C12H18Cd2Cl4N6S2 in P-1 by r2SCAN+D4 (remark: doubtful: it includes the strain energy of another functional's geometry) → E_form -0.3 eV per atom
FeRh4ZnIn2 in P4/mmm by HSE06 (remark: doubtful: it includes the strain energy of another functional's geometry) → E_form -0.6 eV per atom
monoclinic ordered GeSe0.25Te0.75 in Pm by rev-vdW-DF2 → E_form -0.1 eV per atom
orthorhombic ordered PbS0.6Se0.4 in Immm by r2SCAN (remark: doubtful: it includes the strain energy of another functional's geometry) → E_form -0.7 eV per atom
MgZn5Se6 in P-62m by PBEsol → E_form -0.6 eV per atom
Ge2ZnO3 in P21/m by LAK (remark: doubtful: it includes the strain energy of another functional's geometry) → E_form -1.2 eV per atom
orthorhombic PbCu2SiTe4 in I222 by rev-vdW-DF2 (remark: doubtful: it includes the strain energy of another functional's geometry) → E_form 0.0 eV per atom
tetragonal HfVMoGa4 in I-4m2 by PBEsol → E_form -0.4 eV per atom
triclinic C27H20OSe2 in P-1 by r2SCAN (remark: doubtful: it includes the strain energy of another functional's geometry) → E_form 0.0 eV per atom
C5H10N2S2 in C2/c by LDA (remark: doubtful: it includes the strain energy of another functional's geometry) → E_form -0.2 eV per atom
trigonal Ba3Sc2HfO9 in P-3m1 by MACE-MPA-0 (machine-learned potential) → E_form -3.1 eV per atom
Mg4ZrTiFe2Rh8 in I4/mmm by r2SCAN (remark: doubtful: it includes the strain energy of another functional's geometry) → E_form -0.6 eV per atom
tetragonal TiSnPt10P2 in I4/mmm by PBEsol → E_form -0.5 eV per atom
TaW2Co in Fm-3m by PET-OMat-S (machine-learned potential) (remark: not the ground state) → E_form 0.2 eV per atom
FrCsPtH2 in P4/nmm by SCAN+rVV10 → E_form -0.4 eV per atom
double perovskite LiLa2TaO6 by LDA (remark: doubtful: it includes the strain energy of another functional's geometry) → E_form -3.5 eV per atom